amorphous In-Ga oxide (In:Ga = 1:1), In atom (bonded to 6 O; 2.88 Å from the defect) at interstitial H (charge +1; as a hydroxyl; nearest metals In at 2.7 Å, In at 2.7 Å, Ga at 2.8 Å, In at 2.8 Å and In at 2.9 Å) by HSE06 on r²SCAN geometries (remark: such values missed their lab check, which had only other elements; a learned potential made the glass; includes a lasting rearrangement of the glass) => quadrupole coupling constant C_Q of ¹¹⁵In -187 MHz
gas-phase EI fragmentation ClO3F + e⁻ → [ClO2F]⁺ (ion–neutral complex) + O + 2e⁻ by r²SCAN-D4//ωB97X-D3(BJ) (remark: not checked against measurements) => thermodynamic threshold (T = 0 K) 14.96 eV
O vacancy in a stack of monoclinic HfO2(010) sandwiched between TiN(001) electrodes, monoclinic HfO2 region, 4.3 Å away from the last atomic plane of the electrode at interface 1, bonded to 3×Hf, 9.4×10¹³ cm⁻² by r2SCAN (remark: one site in one model; not checked against measurements) => E^f at EF of the metal electrode, vs. O2 molecules 6.23 eV, scavenging energy of this site's O into the electrode onto an inner N site, the displaced N moving towards or into the interface (negative if favorable) 6.32 eV, ΔE_scav for O from this site into a N vacancy already present in the electrode (< 0 favourable) 1.66 eV, energy to move O from this site to the nearer interface (negative if favorable) 0.11 eV
single gas-phase pair of neutral Tc and Sb atoms, classical trajectories on the repulsive branch of the lowest potential curve found, at the stated c.m. energy by scalar-relativistic ωB97M-V (remark: not checked against measurements) => cross section for momentum transfer at an energy of 100 eV 5.41 Å², cross section for momentum transfer at an energy of 300 eV 3.44 Å², cross section for momentum transfer at an energy of 1000 eV 1.90 Å², cross section for momentum transfer at an energy of 3000 eV 1.04 Å²